Calculated properties

CaBa2SeO6 (110) (Fm-3m) (film 11.5 angstroms in thickness) was studied in HSE06, where its surface energy equals 1.22 J/m2. Al3GaInY2N7 (Cm) was studied in PET-MAD-S 1.6 (machine-learned potential), where its volume equals 13.2 Å³/atom. LaPdGe2Si (I4mm) was studied in rev-vdW-DF2, where its density of states within about 0.2 eV of the Fermi level equals 0.272 states/eV per atom. Within N12, FeMn (11-20) (P-6m2) (film 8.5 angstroms in thickness) (remark: doubtful) is found to have a work function of 3.74 eV. A Sc atom occupying a Ga lattice site in GaN (gallium mononitride) (1/18 substitution) was studied in r2SCAN, where its lattice constant a equals 3.207 Å, its lattice constant c equals 5.207 Å, its mean distance from the doped site to its 4 nearest neighbours equals 2.067 Å and its change in volume per atom equals 1.441 %. Within r2SCAN+rVV10, TcSr2O4 (001) (I4/mmm) (film 6.4 angstroms in thickness) is found to have a work function of 1.99 eV. A Ti atom occupying a Ga lattice site in wurtzite gallium monophosphide (P63mc) (1/18 substitution) was studied in BLYP (remark: doubtful: it includes the strain energy of another functional's geometry), where its substitution energy equals 0.00 eV. FeMg2BaH8 (10-10) (P-3m1) (film 7.8 angstroms in thickness) was studied in PBEsol, where its electron affinity equals 2.40 eV. Within rev-vdW-DF2, a Zn atom occupying an Ag lattice site (next to 12 Ag) in Ag7Rh (Fm-3m) (dopant: Zn, 14.3%) is found to have a density of states within about 0.4 eV of the Fermi level of 0.421 states/eV per atom. C40 tantalum disilicide (11-20) (P6422) (film 7.9 angstroms in thickness) was studied in HSE06 (remark: doubtful: it includes the strain energy of another functional's geometry), where its surface energy equals 2.46 J/m2. Ta2Ge (I4/mcm) was studied in vdW-DF-C09, where its density of states within about 0.4 eV of the Fermi level equals 0.604 states/eV per atom. A (100) film of Hf5In2 (about 13 Å thick ({211} on the underlying cubic axes), with Sc for the outermost Hf) was studied in PBEsol, where its mean distance to the nearest neighbour equals 3.027 Å, its height between the outermost atoms equals 11.53 Å and its distance from a replaced site to the nearest atom of the rest of the film equals 3.013 Å. Within HISS+SOC, Hg2SeTe (100) (P-4m2) (film 11.2 angstroms in thickness) is found to have an electron affinity of 4.50 eV. A Zr atom occupying an Ag lattice site (5-fold site) in Ag6SiSO8 (I41/amd) (1/12 substitution) was studied in HSE06 (remark: doubtful: it includes the strain energy of another functional's geometry), where its substitution energy equals -4.46 eV. Within HSE06, a Pb atom occupying a Ge lattice site in Ta2Hf3Ge3 (P63/mcm) (1/12 substitution) (remark: doubtful: it includes the strain energy of another functional's geometry) is found to have a substitution energy of 2.33 eV. Pd2ZrO6 (11-20) (P-31m) (film 5.1 angstroms in thickness) was studied in HSE06, where its electron affinity equals 5.78 eV. Within r2SCAN+SOC, a Hf atom occupying a Ca lattice site in GaNi3Ca2Si4 (P-4m2) (1/8 substitution) is found to have a density of states within about 0.4 eV of the Fermi level of 0.353 states/eV per atom. Within PBEsol, a Ti atom occupying a Ni lattice site in B20 nickel monosilicide (P213) (1/16 substitution) is found to have a substitution energy of -0.37 eV. Within PBEsol, Ga2ZnMgBa (I-4m2) is found to have a bulk modulus of 47 GPa. Within PBEsol, a Zr atom occupying a Hf lattice site in Pt9Hf2Sc (P4/mmm) (1/8 substitution) is found to have a substitution energy of 0.14 eV. Pt2Ta (001) (I4/mmm) (film 12.6 angstroms in thickness) was studied in HSE06, where its work function equals 5.55 eV. Within r2SCAN+SOC, neutral N in an interstitial position in Ga4Rh3IrLa2 (P-4m2) (simulation box of 30 atoms) is found to have a density of states within about 0.4 eV of the Fermi level of 0.414 states/eV per atom. PdV4 (100) (Fmmm) (film 10.7 angstroms in thickness) was studied in HSE06, where its density of states within about 0.2 eV of the Fermi level equals 0.756 states/eV per atom. Within vdW-DF, Br2ICl (C2/m) is found to have a bulk modulus of 8 GPa.